DFT results

At the r2SCAN-D4/SMD//B3LYP-D4 level, the neutral hydrolysis of the Si-N bond in the silicon oxynitride cluster model Si(OSiH₃)(NH₂)₂-NHSiH₃ in water (associative mechanism, in pure water, 3 extra water molecules treated explicitly) (remark: this method missed its lab check; in ωB97M-V/SMD it lies below a neighboring minimum, so is no barrier from that side) shows a ΔG(separated reactants → TS2) at 25 °C (H transfer) of 20.5 kJ mol⁻¹ and a TS3 free energy referenced to the free reactants (H transfer, 25 °C) of 18.5 kJ mol⁻¹.

According to ωB97M-V/SMD//B3LYP-D4, the aqueous cleavage of the Si-Si bond of SiH-Si across the dimer of a nine-atom cage cut from Si(100) and capped with H (a cluster model of silicon) by HF2⁻ (3 further explicit waters, etchant at 1 mol/L, associative path) (remark: this method missed its lab check; no saddle was found, so a constrained structure stands in for it) has a Gibbs energy change from the separated reactants to transition state 2 (Si–Si bond scission) at 25 °C of 69.8 kJ mol⁻¹.

At the ωB97M-V/C-PCM//B3LYP-D4 level, rupture of the Si–Ge bond of Si(GeH₃)(OH)₂-GeH₃ (a molecular model of SiGe) on water attack assisted by 1,2-diaminoethane in aqueous medium (3 extra explicit H2O, [etchant] = 1 M, associative pathway) (remark: this method missed its lab check; in ωB97M-V/SMD it lies below a neighboring minimum, so is no barrier from that side) shows a free energy of the second transition state (Si–Ge bond breaking and hydrogen transfer) with respect to the isolated reactants at 25 °C of 15.9 kJ mol⁻¹.

At the ωB97M-V/C-PCM//B3LYP-D4 level, the aqueous oxidation of the Si-H bond of Si(SiH3)F2-H (a cluster model of silicon) by HO2⁻ (3 further explicit waters, etchant at 1 mol/L, multistep oxidation) (remark: this method missed its lab check; probably too high, as this functional overestimates saddles with a long O-O bond) shows a ΔG(25 °C) for separated reactants → TS2 (Si–H and O–O cleavage with H–O formation and H transfer) of 18.9 kJ mol⁻¹.

According to ωB97M-V/C-PCM//B3LYP-D4, the acidic hydrolysis of the SiC or SiCO cluster model Si(CH₂SiH₃)₂F-CH₂SiH₃ at its Si–C bond by H₃O⁺ in the aqueous phase (direct mechanism with no adduct intermediate, 3 additional explicit waters, etchant concentration 1 mol/L) (remark: this method missed its lab check; no saddle was found, so a constrained structure stands in for it; probably too high, as the hydronium must stay beside the bond) has a Gibbs energy of the second transition state relative to the separated reactants (Si-O forms, Si-C breaks and H transfer, 25 °C) of 163.9 kJ/mol.

At the LC-ωPBE-D3(BJ)/SMD//B3LYP-D4 level, the aqueous cleavage of the Si-C bond of Si(OH)3-CH2OH (a cluster model of a low-k film, as made or after a plasma) by acid hydrolysis with H3O⁺ (3 further explicit waters, etchant at 1 mol/L, dissociative path) (remark: this method missed its lab check; no saddle was found, so a constrained structure stands in for it; probably too high, as the hydronium must stay beside the bond) shows a ΔG‡ of TS2 (Si–O bond making with H transfer, 25 °C) measured from the separated reactants of 139.0 kJ mol⁻¹.

According to ωB97M-V/SMD//B3LYP-D4, the neutral aqueous hydrolysis of SiF₃-H at the Si–H bond (associative mechanism, in pure water, 3 extra water molecules treated explicitly) (remark: this method missed its lab check; in ωB97M-V/SMD it lies below a neighboring minimum, so is no barrier from that side) has a ΔG(separated reactants → TS2) at 25 °C (H transfer) of 5.0 kJ mol⁻¹.

At the ωB97M-V/C-PCM//B3LYP-D4 level, the aqueous cleavage of the Si-Si bond of SiH2(OH)-Si(SiH3)3 (a cluster model of silicon) by water (3 further explicit waters, in pure water, direct path with no adduct) (remark: this method missed its lab check; in ωB97M-V/SMD it lies below a neighboring minimum, so is no barrier from that side) shows a ΔG(separated reactants → TS2) at 25 °C (H transfer) of 51.6 kJ mol⁻¹.

At the PBE0-D3(BJ)/SMD//B3LYP-D4 level, GeH(GeH₃)(SiH₃)–SiH₃ + H2O (aqueous Ge–Si cleavage, SiGe cluster model) (model with 3 extra explicit waters, reacting directly in pure water without forming an adduct) (remark: this method missed its lab check; in ωB97M-V/SMD it lies below a neighboring minimum, so is no barrier from that side) shows a Gibbs free energy of TS2 (2 H transfers) relative to the separated reactants at 25 °C of 184.4 kJ mol⁻¹.

At the DLPNO-CCSD(T)/CBS//B3LYP-D4 plus ωB97M-V/SMD solvation level, the aqueous cleavage of the Si-P bond of SiH2(OH)-PH2 (a cluster model of phosphorus-doped silicon) by HF (3 extra explicit H2O, [etchant] = 1 M, associative pathway) (remark: this method missed its lab check; in ωB97M-V/SMD it lies below a neighboring minimum, so is no barrier from that side) shows a free energy of the second transition state (Si–P bond breaking and hydrogen transfer) with respect to the isolated reactants at 25 °C of 58.1 kJ mol⁻¹.

At the ωB97M-V/SMD//B3LYP-D4 level, the aqueous oxidation of the Si-C bond of Si(OH)3-CH2SiH3 (a cluster model of SiC or SiCO) by peracetic acid (3 further explicit waters, etchant at 1 mol/L, multistep oxidation) (remark: this method missed its lab check; probably too high, as this functional overestimates saddles with a long O-O bond) shows a Gibbs energy of the second transition state relative to the separated reactants (C-O forms, Si-C breaks, O-O breaks and 3 H transfers, 25 °C) of 155.6 kJ/mol.

According to LC-ωPBE-D3(BJ)/SMD//B3LYP-D4, the aqueous cleavage of the Si-Si bond of SiH3-SiH3 (a cluster model of silicon) by F⁻ with NH4⁺ (with 3 extra water molecules treated explicitly, 1 mol L⁻¹ preassembled etchant, via an associative pathway) (remark: this method missed its lab check; no saddle was found, so a constrained structure stands in for it) has a Gibbs energy change from the separated reactants to transition state 2 (Si–Si bond scission) at 25 °C of 109.2 kJ mol⁻¹ and a Gibbs free energy of TS3 (Si-O bond formation) relative to the separated reactants at 25 °C of 113.8 kJ mol⁻¹.